Simulation summary

We ran rev-vdW-DF2 on CCHCHCHC(ads) → CCHCHCC(ads) + H(ads) on the Cu(111) surface (remark: a much lower path may exist) and found that its C-H distance in the transition state (breaking bond) is 1.47 Å, its magnitude of the transition state's imaginary frequency (rigid slab) is 964 cm-1, its net Bader charge on the adsorbate in the transition state is -1.12 e and its zero-point correction to the forward barrier is -0.22 eV.